{"formula": "(2×1) dimer reconstruction of silicon (100) bearing one chemisorbed hydrogen atom on each dimer atom", "case": "reaction Si-H* + LaCp3 → Si-La(C5H5)2* + CpH (ligand exchange on a hydrogen-ended surface), simulation box cross-sectional area: 1.18 nm2", "xc": "r²SCAN+rVV10", "remark": "its k-points omit Γ, so the gap may be too wide", "position of the slab's highest filled level on the vacuum scale prior to the reaction step [eV]": -5.25, "E_LUMO of the slab vs. vacuum (before the step) [eV]": -3.56, "vacuum-referenced highest occupied level of the reacted slab once any volatile product has desorbed [eV]": -4.58}